Calculated properties

InB5N6 (space group P31m) by DFT (PBEsol) -> hole mass (harmonic mean over directions) 0.960 m_e, energy of mixing from InN and BN in the P63mc structure 280.8 meV/atom
tetragonal copper(I) iodide, 2D sheet, 3-layer slab by GLLB-SC -> hole mass (harmonic mean over directions) 0.497 m_e
HfSnSi$_2$O$_8$ (space group #119) by DFT (PBE) -> hole mass (harmonic mean over directions) 2.281 m_e, highest zone-centre vibration of the computed cell 954.7 cm⁻¹
Mo$_2$S$_3$Te (space group #8), 2D sheet, 1L nanosheet by DFT-LDA -> hole mass (harmonic mean over directions) 1.806 m_e
PtS2 (space group P-3m1), sheet, 3 layers by DFT-LDA -> hole mass (harmonic mean over directions) 0.648 m_e
ZnPS$_3$ (space group #12) by rev-vdW-DF2 -> hole mass (harmonic mean over directions) 0.653 m_e
MgZnGa$_4$O$_8$ (space group #216) by TASK (remark: doubtful) -> hole mass (harmonic mean over directions) 2.418 m_e
K$_2$AgBi (space group #63) by r2SCAN meta-GGA -> hole mass (harmonic mean over directions) 1.358 m_e
ZrHfTiGeO$_8$ (space group #6) by r2SCAN meta-GGA -> hole mass (harmonic mean over directions) 3.071 m_e, energy of mixing from ZrTi2GeO8 and ZrHf2GeO8 in the Pm structure 7.327 meV/atom
hawleyite (cadmium sulfide) by PBEsol+D3(BJ) -> hole mass (harmonic mean over directions) 0.292 m_e, shear modulus (Hill average) 16.30 GPa, Young's modulus (Hill average) 45.24 GPa, elastic constant C11 79.26 GPa, elastic constant C12 60.59 GPa, elastic constant C44 23.68 GPa; vs measured: CdS (P63mc): Young's modulus 42 GPa; CdS (hexagonal, P63mc): shear modulus 15 GPa (293 K, polycrystal average from single-crystal data); CdS (wurtzite, P63mc): hole mass 0.8 m_e
BaSrScTaO$_6$ (space group #216) by DFT (PBE) (remark: doubtful) -> hole mass (harmonic mean over directions) 1.314 m_e
Na$_3$LiO$_2$ (space group #224) by PBEsol+D3(BJ) (remark: doubtful) -> hole mass (harmonic mean over directions) 4.233 m_e